{"formula": "UCaO4", "sg": "R-3m", "xc": "PBEsol", "cell length a [Å]": 3.847, "lattice parameter c [Å]": 17.56, "observed": "a = 3.88, c = 17.5 Å"}
{"formula": "rock salt indium monoarsenide", "case": "Ir-for-In substitution, 1 out of 16", "xc": "r2SCAN", "cell length a [Å]": 5.666, "doped-site bond distance d_avg, averaged over the 6 nearest neighbours [Å]": 2.503, "ΔV_atom/V_atom [%]": -0.955}
{"formula": "rhombohedral Ga₄Al₂BP₇", "sg": "R3m", "xc": "r2SCAN", "cell length a [Å]": 3.779, "lattice parameter c [Å]": 65.03}
{"formula": "γ-cupric molybdate", "case": "N-for-O substitution (site 6 of 12), 1 out of 24", "xc": "r2SCAN", "cell length a [Å]": 6.263, "lattice constant b [Å]": 7.974, "lattice parameter c [Å]": 9.764, "average distance from the impurity site to its closest neighbour [Å]": 1.680, "ΔV_atom/V_atom [%]": -0.390}
{"formula": "orthorhombic Hg₃Se₂Te", "sg": "Pmm2", "case": "In-for-Hg substitution (site 4 of 4), 1 out of 12", "xc": "r2SCAN", "cell length a [Å]": 4.492, "lattice constant b [Å]": 13.50, "lattice parameter c [Å]": 6.297, "doped-site bond distance d_avg, averaged over the 4 nearest neighbours [Å]": 2.659, "ΔV_atom/V_atom [%]": 1.098}
{"formula": "tetradymite-type Bi₂Te₂Se", "sg": "R3̄m", "case": "Sb-for-Bi substitution, 1 out of 14", "xc": "r2SCAN+D3(BJ)", "cell length a [Å]": 4.297, "lattice parameter c [Å]": 30.97, "doped-site bond distance d_avg, averaged over the 6 nearest neighbours [Å]": 3.030, "ΔV_atom/V_atom [%]": -0.368}
{"formula": "L10 NiFe", "case": "vanadium-for-Fe substitution, 1 out of 16", "xc": "PBEsol", "remark": "doubtful", "cell length a [Å]": 2.466, "lattice parameter c [Å]": 3.546, "doped-site bond distance d_avg, averaged over the 12 nearest neighbours [Å]": 2.484, "ΔV_atom/V_atom [%]": 0.175}
{"formula": "BaAl2O4", "sg": "P6322", "case": "Pb substituting for Al, 25% Pb", "xc": "HSE06", "cell length a [Å]": 5.466, "lattice parameter c [Å]": 8.749, "doped-site bond distance d_avg, averaged over the 4 nearest neighbours [Å]": 2.172, "ΔV_atom/V_atom [%]": 8.540}
{"formula": "tetragonal Fe₃PtPdNi₃", "sg": "P4mm", "xc": "r2SCAN", "cell length a [Å]": 3.648, "lattice parameter c [Å]": 7.457}
{"formula": "cubic BaIrGe", "sg": "P2₁3", "case": "Ca-for-Ba substitution, 1 out of 8", "xc": "r2SCAN", "cell length a [Å]": 6.702, "ΔV_atom/V_atom [%]": -2.548}
{"formula": "wurtzite BeO", "sg": "P63mc", "case": "In substituting for Be, 1 in 18", "xc": "r2SCAN", "cell length a [Å]": 2.756, "lattice parameter c [Å]": 4.498, "doped-site bond distance d_avg, averaged over the 4 nearest neighbours [Å]": 2.091, "ΔV_atom/V_atom [%]": 7.540}
{"formula": "rhombohedral Pb₂BiBr", "sg": "R3̄m", "xc": "r2SCAN", "cell length a [Å]": 4.668, "lattice parameter c [Å]": 22.24, "ρ [g/cm^3]": 8.348, "nearest-neighbor distance averaged over all atoms [Å]": 3.233, "average distance between Br and its 6 nearest neighbours [Å]": 3.353}
{"formula": "tetragonal Mn₁₂Co₄Al₁₅Ge", "sg": "I4mm", "xc": "r2SCAN", "cell length a [Å]": 5.494, "lattice parameter c [Å]": 27.36}
{"formula": "monoclinic Sc₃As₂Se", "sg": "C2/m", "case": "Ge-for-As substitution, 1 out of 10", "xc": "r2SCAN", "cell length a [Å]": 6.700, "lattice constant b [Å]": 11.63, "lattice parameter c [Å]": 3.870, "doped-site bond distance d_avg, averaged over the 6 nearest neighbours [Å]": 2.699, "ΔV_atom/V_atom [%]": 0.253}
{"formula": "rhombohedral AcFBrI", "sg": "R3m", "xc": "r2SCAN+D3(BJ)", "cell length a [Å]": 4.401, "lattice parameter c [Å]": 22.52, "ρ [g/cm^3]": 5.970, "nearest-neighbor distance averaged over all atoms [Å]": 2.927, "average layer spacing d_avg [Å]": 7.508}
{"formula": "tetragonal CsRbOsO₄", "sg": "I4̄", "case": "Ba-for-Rb substitution, 1 out of 4", "xc": "r2SCAN", "cell length a [Å]": 6.624, "lattice parameter c [Å]": 8.314, "doped-site bond distance d_avg, averaged over the 4 nearest neighbours [Å]": 2.590, "ΔV_atom/V_atom [%]": -3.079}
{"formula": "monoclinic Sr₂GeS₄", "sg": "P2₁/m", "xc": "PBEsol", "cell length a [Å]": 6.660, "lattice constant b [Å]": 6.608, "lattice parameter c [Å]": 8.155}
{"formula": "monoclinic Pt₂Cu₃", "sg": "C2/m", "xc": "r2SCAN", "cell length a [Å]": 8.271, "lattice constant b [Å]": 3.785, "lattice parameter c [Å]": 5.866}
{"formula": "monoclinic Ga₂AlNAs₂", "sg": "Cm", "xc": "r2SCAN", "cell length a [Å]": 12.36, "lattice constant b [Å]": 3.741, "lattice parameter c [Å]": 5.197, "ρ [g/cm^3]": 5.018, "nearest-neighbor distance averaged over all atoms [Å]": 2.111, "conventional unit cell angle β [°]": 114.6}
{"formula": "delafossite ScCuO₂", "sg": "R3̄m", "case": "In-for-Sc substitution, 25% In substitution", "xc": "HSE06", "cell length a [Å]": 3.247, "lattice parameter c [Å]": 17.14, "doped-site bond distance d_avg, averaged over the 6 nearest neighbours [Å]": 2.173, "ΔV_atom/V_atom [%]": 2.021}
{"formula": "triclinic HfZrTiPdNi₃As₄", "sg": "P1", "xc": "r2SCAN", "cell length a [Å]": 3.779, "lattice constant b [Å]": 6.396, "lattice parameter c [Å]": 7.295}
{"formula": "cubic PtCu₃", "sg": "Pm3̄m", "case": "Be-for-Cu substitution, 1 out of 24", "xc": "r2SCAN", "cell length a [Å]": 3.674, "doped-site bond distance d_avg, averaged over the 12 nearest neighbours [Å]": 2.570, "ΔV_atom/V_atom [%]": -0.763}
{"formula": "tetragonal Hf₃Zr₂N₅", "sg": "I4/mmm", "case": "B-for-N substitution (next to 1 Hf and 5 Zr), 1 out of 25", "xc": "r2SCAN", "cell length a [Å]": 3.224, "lattice parameter c [Å]": 22.84, "doped-site bond distance d_avg, averaged over the 6 nearest neighbours [Å]": 2.280, "ΔV_atom/V_atom [%]": 0.806}
{"formula": "Y4As3Te", "sg": "P63/mmc", "case": "I substituting for Te, 1 in 6", "xc": "r2SCAN", "cell length a [Å]": 4.164, "lattice parameter c [Å]": 27.59, "doped-site bond distance d_avg, averaged over the 6 nearest neighbours [Å]": 3.252, "ΔV_atom/V_atom [%]": 0.122}